* Cr8N (space group P42/mnm): r²SCAN mean Cr Bader volume 12.5 Å^3, mean N Bader volume 9.1 Å^3
* PbCdMn$_2$F$_8$ (space group Cmmm): r2SCAN+U hole effective mass along [100] 2.1 m₀, m*$_h$,b 38 m₀
* NpO2 (space group Fm-3m): r²SCAN elastic stiffness C11 395 GPa, elastic stiffness C12 121 GPa, elastic stiffness C44 42.5 GPa
* TiHg$_2$Cd (space group P4/mmm): r²SCAN volume 20.1 A^3/atom
* Gd$_3$NpO$_4$Br$_4$ (space group Amm2): r2SCAN+rVV10 shifted to the HSE06 gap refractive index n along [100] at λ = 589 nm 2.10, refractive index n$_b$ at 589 nm 2.11, refractive index n$_c$ at 589 nm 2.01
* Ag$_4$(SO$_4$)Te (space group P2$_1$3): r2SCAN shifted to the HSE06 gap direct absorption coefficient at 589 nm 2.0 per μm, limiting efficiency of a 0.5-micrometre-thick solar cell based on the direct absorption spectrum 21.4 %
* Hf2CoAl8 (space group P4/mmm): r²SCAN volume 16.1 A^3/atom
* LaMg$_2$SnGe (space group I4mm): r²SCAN mean net atomic charge of La from Bader analysis 1.43 e, mean net atomic charge of Mg from Bader analysis 1.48 e, mean net atomic charge of Sn from Bader analysis -2.11 e, mean net atomic charge of Ge from Bader analysis -2.28 e